Calculated properties

Formula, Space group, System, Functional, Remark, Result
CoNiSi4, P4/mmm, -, r²SCAN, -, rms displacement along one axis at 0 K (Co) 0.036 Å; rms displacement along one axis at 0 K (Ni) 0.038 Å; rms displacement along one axis at 0 K (Si) 0.045 Å
rhombohedral La₂NiMnO₆, -, -, PBEsol+U, -, static dielectric constant 26.6
Ca(SCN)2, C2/c, -, r²SCAN, -, static dielectric constant 7.5
TiSn₂O₄, "P4₂/mbc, #135", -, r²SCAN, -, mean longitudinal polar phonon 50 meV
BeGeAsP, I212121, -, r²SCAN, -, Frohlich coupling (hole) 0.10; Frohlich coupling (electron) 0.11
Sr4PdTi3O12, P-1, electrons, HSE06 with spin–orbit coupling, -, Seebeck coefficient at 900 K (doping 1e+18 per cm³) -593 μV/K; Seebeck coefficient at 900 K (doping 1e+19 per cm³) -395 μV/K; Seebeck coefficient at 900 K (doping 1e+20 per cm³) -206 μV/K; Seebeck coefficient at 900 K (doping 1e+21 per cm³) -88 μV/K
CuAu-ordered InGaP2, P-4m2, electrons, HSE06 with spin–orbit coupling, -, Seebeck coefficient at 300 K (doping 1e+18 per cm³) -226 μV/K; Seebeck coefficient at 300 K (doping 1e+19 per cm³) -89 μV/K; Seebeck coefficient at 300 K (doping 1e+20 per cm³) -57 μV/K
Cu2SiO3, Imm2, holes, r2SCAN with spin–orbit coupling, "The undoped crystal's own electrons and holes change the coefficient by 10 μV/K or more up to 10¹⁸ per cm³ at 600 K and up to 10¹⁹ at 900 K, and the second set's often at heavier doping and lower temperature too. Those values, of which some even have their sign reversed, hang on the gap, and on giving electrons and holes the same relaxation time. r2SCAN usually makes a gap too narrow. HSE06 gives these bands a gap of 2.34 eV; The holes are so heavy that they may hop rather than move in bands, which the calculation assumes", Seebeck coefficient at 900 K (doping 1e+18 per cm³) -426 μV/K; Seebeck coefficient at 900 K (doping 1e+19 per cm³) 380 μV/K; Seebeck coefficient at 900 K (doping 1e+20 per cm³) 485 μV/K; Seebeck coefficient at 900 K (doping 1e+21 per cm³) 291 μV/K
Li₃NbO₄, "P2/c, #13", -, r²SCAN, -, isochoric specific heat at 298 K 0.845 J/(g K)
Cd₂Sn₂As₃P, "C2, #5", n-type conduction, HSE06 with spin–orbit coupling, -, Seebeck coefficient at 600 K (doping 1e+18 per cm³) -204 μV/K; Seebeck coefficient at 600 K (doping 1e+19 per cm³) -78 μV/K
EuCuAs, P63/mmc, -, r²SCAN, -, mean on site force constant (Eu) 75 N/m; mean on site force constant (Cu) 84 N/m; mean on site force constant (As) 120 N/m
Ba₂SnSe₂S₂, "P2₁/m, #11", n-type conduction, HSE06 with spin–orbit coupling, -, Seebeck coefficient at 600 K (doping 1e+18 per cm³) -515 μV/K; Seebeck coefficient at 600 K (doping 1e+19 per cm³) -322 μV/K; Seebeck coefficient at 600 K (doping 1e+20 per cm³) -166 μV/K; Seebeck coefficient at 600 K (doping 1e+21 per cm³) -76 μV/K